Simulation summary

compound & system & theory & remark & result \\
\hline
α-cristobalite SiO$_{2}$(101) with a single-silanol surface concentration of 4.9 × 10¹⁴ cm⁻² & reaction Ge-O-H* + LaCp3 → Ge-O-La(C5H5)2* + CpH (next cycle's ligand exchange; following O-H* + GeCl4 → O-GeCl3* + HCl and then O-GeCl3* + H2O → O-GeCl2(OH)* + HCl and then O-GeCl2(OH)* + H2O → O-GeCl(OH)2* + HCl and then O-GeCl(OH)2* + H2O → O-Ge(OH)3* + HCl; the grafted Ge is bonded to one O of the surface), 1.63 nm² cell & rev-vdW-DF2//r²SCAN+rVV10 & r2SCAN+rVV10 missed its lab check on barriers & intrinsic activation energy (adsorbed state to transition state) 0.54 eV; saddle-point energy relative to the reactant asymptote -0.76 eV; ΔE‡_rev (adsorbed products → TS) 0.37 eV; overall barrier height including desorption, max(E$_{j}$ − E$_{i}$) over all states i and later states j 0.86 eV \\
bare Si(001)-(2×1) surface, biaxial strain +1.5% & reaction SiH2Cl2(g) → SiHCl2* + H* (dissociative adsorption) at the two atoms of one dimer (bare Si and bare Si), 2.44 nm² cell & rev-vdW-DF2//r²SCAN+rVV10 & r2SCAN+rVV10 missed its lab check on barriers & ΔE‡ (from the adsorbed state) 0.31 eV; effective energy barrier (largest climb from any state to any later state on the path) 0.31 eV \\
β-Si3N4(10-10) with 4.5 NH2 and 4.5 NH per nm² & etch step (*N)3SiF + HF(g) → (*N)2SiF2 + *NH (HF breaking the Si-N back bond), 1.32 nm² cell & RPBE//r²SCAN+rVV10 & r2SCAN+rVV10 missed its lab check on barriers; a higher saddle may lie on the way & barrier height ΔE‡ above the adsorbed pre-reaction complex 1.87 eV; saddle-point energy relative to the separated-reactant asymptote 1.27 eV; backward activation energy E$_{a}$,b 1.32 eV \\
Zn$_{2}$SiO$_{4}$ (amorphous) & reaction Si-O + NH3 → Si-NH2 + H-O of one molecule with one Si-O bond, at one 1.63 Å bond picked for a low transition state, with the attacked Si bonded to 4 O, and the leaving O to 1 Si and 2 Zn at angles of 112° and 141° to the bond & rev-vdW-DF2 on r²SCAN+rVV10 geometries & barely checked against measurements; a learned potential made the glass; other bonds change too; probably about 0.2 eV too low, to judge by coupled cluster on molecules; the search is unsure in glasses with a metal; includes the molecule's move from another atom, where it may react more easily; the attacked bond doesn't fully break & energy barrier relative to the most stable pre-reaction complex at the bond 1.37 eV \\
H-covered Ge(001)-2×1 & reaction SiH3CH3(g) + H* → SiH2CH3* + H2(g) (exchange with a surface group; the two bonds swap partners) at a surface Ge atom, 2.56 nm² cell & r²SCAN+rVV10 & not checked against measurements & ΔE‡ (from the adsorbed state) 2.28 eV; ΔE$_{TS}$ with reactants at infinite separation as reference 2.03 eV; ΔE‡_rev (adsorbed products) 2.38 eV; energetic span δE, max(E$_{j}$ − E$_{i}$) with state j after state i, desorption included 2.28 eV \\
hydroxylated monoclinic ZrO$_{2}$(001) with 7.5 bridging OH/nm² & reaction O-H* + AlCl3 → O-AlCl2* + HCl (first ligand exchange), 1.07 nm² cell & rev-vdW-DF2//r²SCAN+rVV10 & r2SCAN+rVV10 missed its lab check on barriers; a higher saddle may lie on the way; a lower path may exist & ΔE‡ (from the adsorbed state) 0.84 eV; ΔE$_{TS}$ with reactants at infinite separation as reference -1.57 eV; reverse barrier height with respect to an intermediate 0.92 eV; energetic span δE, max(E$_{j}$ − E$_{i}$) with state j after state i, desorption included 0.84 eV \\
F-terminated 4H-SiC(000-1) (one F per surface C atom) & etch step (*Si)3CF + HF(g) → (*Si)2CHF + *SiF (HF breaking the C-Si back bond), 0.98 nm² cell & HSE06-D3(BJ)//r²SCAN+rVV10 & r2SCAN+rVV10 missed its lab check on barriers; on the hexagonally stacked one of this polytype's two terraces; other bonds change too & barrier height ΔE‡ above the adsorbed pre-reaction complex 3.22 eV; saddle-point energy relative to the separated-reactant asymptote 3.14 eV; backward activation energy E$_{a}$,b 0.53 eV; overall reaction barrier, taken as the greatest climb from any state to one after it 3.22 eV \\
(0001) surface of α-Al$_{2}$O$_{3}$, hydroxylated with 15.3 bridging OH per nm² & reaction O-H* + PCl3 → O-PCl2* + HCl (first ligand exchange), 1.37 nm² cell & rev-vdW-DF2//r²SCAN+rVV10 & r2SCAN+rVV10 missed its lab check on barriers & intrinsic activation energy (adsorbed state to transition state) 0.56 eV; saddle-point energy relative to the reactant asymptote -0.01 eV; ΔE‡_rev (adsorbed products → TS) 1.02 eV; overall barrier height including desorption, max(E$_{j}$ − E$_{i}$) over all states i and later states j 0.60 eV \\